At the rev-vdW-DF2 level, AlSH (space group P1) shows an average volume per atom of 19.1 Å³/atom. At the TASK level, CuRb2Cl3 (space group I4/mmm) shows an average electron effective mass of 0.60 m0. At the PBEsol level, Cu3Pd2Co2 (space group Imm2) (uniaxially strained by -1% along [100]) shows an average volume per atom of 12.1 Å³/atom. At the PBEsol level, Ga3PtY4 (space group Imm2) (2 GPa) shows an average volume per atom of 22.2 Å³/atom. According to r2SCAN, Mo4ZrHfO16 (space group C2/m) (uniaxial ε_[100] = +3%, ε_⊥ = 0) (remark: doubtful) has a hole effective mass m_h* harmonically averaged over directions of 2.974 m0. At the r2SCAN level, AuPtCa2 (space group Amm2) (uniaxially strained by -1.2% along [100]) shows an average volume per atom of 23.8 Å³/atom. According to BLYP, CeSn (space group Pm-3m) (remark: doubtful: it includes the strain energy of another functional's geometry) has an E_f of -0.37 eV atom⁻¹. At the HSE06 level, Ti6Al2O (space group Fm-3m) (on the lattice of Ti6In2O) shows a calculated lowest direct bandgap of 0.485 eV. At the SevenNet-0 (machine-learned potential) level, CdAu4Ca5 (space group P4/mmm) shows an E_f of -0.73 eV atom⁻¹. At the HSE12s level, Cu2Rh6Ca3Ba (space group R3m) (uniaxially strained by -3.6% along [0001]) shows a density of states N(E) averaged over approximately E_F ± 0.4 eV of 0.549 states/eV per atom, a strain energy E_s of 9.596 meV/atom and a uniaxial stress (+ tensile, − compressive) of -4.781 GPa. According to SOGGA, Sn2GeTe3 (space group Immm) has an average volume per atom of 28.7 Å³/atom. According to PET-OMat-S (machine-learned potential), Zn2Hg3Se2Te3 (space group Imm2) (remark: without LO-TO splitting) has a highest phonon wavenumber at q = 0 (without LO–TO splitting) of 182 cm-1. At the HSE06 level, NbHfPt2Te8 (space group C2/m) (remark: doubtful: it includes the strain energy of another functional's geometry) shows an E_f of -0.59 eV atom⁻¹. At the r2SCANh level, In4PAsSb2 (space group Aem2) (1.5 GPa) shows a calculated lowest direct bandgap of 0.644 eV. At the revPBE0 level, BaAs3 (space group P21/c) (keeping the BaP3 lattice) shows a calculated VBM–CBM gap of 2.02 eV. According to HSEsol, SnSc6GeS4 (space group C2/m) has a calculated VBM–CBM gap of 0.00 eV.